- Ba2ZnSeO6 [Fm-3m]: MACE-MPA-0+D3(BJ) (machine-learned potential) isotropic shear modulus μ (Hill approximation) 54.43 GPa, isotropic Young's modulus in the Voigt–Reuss–Hill (VRH) scheme 141.8 GPa, C11 152.9 GPa, C12 103.4 GPa, C44 91.47 GPa, Hill-averaged Poisson ratio 0.303
- HfCd [P4/nmm, tetragonal]: PET-OMAD-S (machine-learned potential) isotropic shear modulus μ (Hill approximation) 43.95 GPa, isotropic Young's modulus in the Voigt–Reuss–Hill (VRH) scheme 112.0 GPa, C11 159.2 GPa, C12 34.85 GPa, C13 56.82 GPa, C33 129.9 GPa
- Zr4CB3 [P2/m]: MACE-MPA-0 (machine-learned potential) isotropic shear modulus μ (Hill approximation) 85.86 GPa, isotropic Young's modulus in the Voigt–Reuss–Hill (VRH) scheme 217.1 GPa, Hill-averaged Poisson ratio 0.264, polycrystalline P-wave velocity 6.656 km/s, transverse wave speed cT in a polycrystalline solid 3.767 km/s, Debye temperature from elastic constants 517.0 K
- SrPd2Al [Pmmn, orthorhombic]: PET-OMat-S (machine-learned potential) isotropic shear modulus μ (Hill approximation) 20.44 GPa, isotropic Young's modulus in the Voigt–Reuss–Hill (VRH) scheme 54.13 GPa, Hill-averaged Poisson ratio 0.324, polycrystalline P-wave velocity 3.619 km/s, transverse wave speed cT in a polycrystalline solid 1.846 km/s, Debye temperature from elastic constants 217.6 K
- Sn2Ge3Si3 [Cm, monoclinic]: PBEsol isotropic shear modulus μ (Hill approximation) 42.58 GPa, isotropic Young's modulus in the Voigt–Reuss–Hill (VRH) scheme 105.4 GPa, highest Gamma-point phonon wavenumber of the calculated cell 385.7 cm^-1, ΔE_mix vs. Cm Ge5Si3 and Cm Sn5Si3 13.46 meV/atom, Hill-averaged Poisson ratio 0.237, empirical-model Hv 6.430 GPa
- Ba2SrNSb [P4/mmm, tetragonal]: optPBE-vdW isotropic shear modulus μ (Hill approximation) 29.61 GPa, isotropic Young's modulus in the Voigt–Reuss–Hill (VRH) scheme 71.59 GPa, C11 79.87 GPa, C12 18.78 GPa, C13 21.53 GPa, C33 86.07 GPa
- SrRuIrSi2 [I-4m2, tetragonal]: PET-OMat-S (machine-learned potential) isotropic shear modulus μ (Hill approximation) 73.20 GPa, isotropic Young's modulus in the Voigt–Reuss–Hill (VRH) scheme 174.1 GPa, C11 239.4 GPa, C12 84.70 GPa, C13 44.95 GPa, C33 102.2 GPa
- Ge7Si3 [R3m, rhombohedral]: GFN1-xTB (tight binding) isotropic shear modulus μ (Hill approximation) 37.19 GPa, isotropic Young's modulus in the Voigt–Reuss–Hill (VRH) scheme 95.42 GPa, C11 127.9 GPa, C12 49.07 GPa, C13 43.23 GPa
- HfNb2O7 [Pa-3, cubic]: PET-OMAD-S+D3(BJ) (machine-learned potential) isotropic shear modulus μ (Hill approximation) 23.05 GPa, isotropic Young's modulus in the Voigt–Reuss–Hill (VRH) scheme 59.26 GPa, C11 89.90 GPa, C12 24.12 GPa, C44 18.11 GPa, Hill-averaged Poisson ratio 0.285
- TiWSi2O8 [Imm2, orthorhombic]: MACE-MPA-0 (machine-learned potential) isotropic shear modulus μ (Hill approximation) 108.4 GPa, isotropic Young's modulus in the Voigt–Reuss–Hill (VRH) scheme 281.4 GPa, highest Gamma-point phonon wavenumber of the calculated cell 835.6 cm^-1, Hill-averaged Poisson ratio 0.298, polycrystalline P-wave velocity 7.968 km/s, transverse wave speed cT in a polycrystalline solid 4.272 km/s
- Al2ScGaN4 [R3m, rhombohedral]: PET-OMAD-S+D3(BJ) (machine-learned potential) isotropic shear modulus μ (Hill approximation) 167.3 GPa, isotropic Young's modulus in the Voigt–Reuss–Hill (VRH) scheme 406.1 GPa, C11 504.9 GPa, C12 128.4 GPa, C13 83.09 GPa, C33 529.7 GPa
- RbAu3S2 [P-3m1, trigonal]: SevenNet-0 (machine-learned potential) isotropic shear modulus μ (Hill approximation) 1.84 GPa, isotropic Young's modulus in the Voigt–Reuss–Hill (VRH) scheme 5.15 GPa, C11 9.25 GPa, C12 6.99 GPa, C13 8.06 GPa, C33 17.77 GPa
- Na2LaScSeS3 [Pm, monoclinic]: MACE-MPA-0 (machine-learned potential) isotropic shear modulus μ (Hill approximation) 23.34 GPa, isotropic Young's modulus in the Voigt–Reuss–Hill (VRH) scheme 58.57 GPa, Hill-averaged Poisson ratio 0.255, polycrystalline P-wave velocity 4.505 km/s, transverse wave speed cT in a polycrystalline solid 2.585 km/s, Debye temperature from elastic constants 296.1 K
- Ca6MgCd3In2 [I4mm, tetragonal]: SevenNet-0 (machine-learned potential) isotropic shear modulus μ (Hill approximation) 11.27 GPa, isotropic Young's modulus in the Voigt–Reuss–Hill (VRH) scheme 30.09 GPa, C11 47.77 GPa, C12 18.04 GPa, C13 25.12 GPa, C33 40.26 GPa
- KRhS2 [P-3m1]: PET-OMat-S (machine-learned potential) isotropic shear modulus μ (Hill approximation) 36.18 GPa, isotropic Young's modulus in the Voigt–Reuss–Hill (VRH) scheme 91.68 GPa, C11 133.0 GPa, C12 42.91 GPa, C13 35.57 GPa, C33 102.6 GPa
- In2Ga2AlP5 [R3m]: GFN1-xTB (tight binding) isotropic shear modulus μ (Hill approximation) 32.70 GPa, isotropic Young's modulus in the Voigt–Reuss–Hill (VRH) scheme 84.95 GPa, C11 117.2 GPa, C12 47.94 GPa, C13 42.24 GPa, C33 134.6 GPa